Calculated properties

ωB97X-D3(BJ) gives the transition state for the gas-phase protolysis reaction TaH<sub>2</sub>(CH<sub>3</sub>)Cl<sub>2</sub> + H<sub>2</sub> → TaH<sub>3</sub>Cl<sub>2</sub> + CH<sub>4</sub> (singlet pathway) a r(H–C) for the bond being formed of 1.49 Å and a Mayer bond order between the bond-forming H and C atoms of 0.29.

ωB97X-D3(BJ) gives the reactant complex of the gas-phase protolysis Pt(CH3O)(CH3)(cod) + CH3OH → Pt(CH3O)2(cod) + CH4 (singlet; cod: 1,5-cyclooctadiene) a separation of the hydrogen and carbon atoms between which the reaction forms a bond of 4.10 Å and a Mayer bond order (MBO) of the H–C bond created during the reaction of 0.00.

ωB97X-D3(BJ) predicts that the transition state of the gas-phase protolysis Rh(MeCp)(chd) + CH3SH → Rh(CH3S)(chd) + MeCpH (singlet path; MeCpH: 1-methylcyclopentadiene, chd: 1,3-cyclohexadiene) has a r(H–C) for the bond being formed of 1.36 Å and a Mayer bond order between the bond-forming H and C atoms of 0.46.

ωB97X-D3(BJ) predicts that the transition state of the gas-phase protolysis Rh(C2H4)2Cp + CH3CH2OH → Rh(CH3CH2O)(C2H4)2 + CpH (singlet pathway) has a r(H–C) for the bond being formed of 1.23 Å and a Mayer bond order between the bond-forming H and C atoms of 0.67.